When the initial uptake of tricarbonyl(2,3-dimethylbutadiene)ruthenium with no inhibitor on wurtzite CoO(0001) with 5.7 bridging OH per nm² (a model of cobalt's native oxide) versus methylated amorphous SiO2 (a model of SiOCH), with 2.8 Si-CH3 and 1.4 OH per nm² (precursor partial pressure 10 Pa) is calculated with transition-state theory on optB88-vdW//r2SCAN+rVV10 (no better than guessing on published processes) (remark: r2SCAN+rVV10 missed its lab check on sticking probabilities; first steps on ideal surfaces, not a film's selectivity; one patch of a glass that a learned potential made; the slab may have a lower form; this approach missed its lab check on selectivity; this method nearly closes the oxide's gap; uptake on SiOCH may be too low; uptake on oxidised Co may be too low), the log₁₀ of the uptake-rate ratio of oxidized Co to SiOCH at 150 °C is 0.4.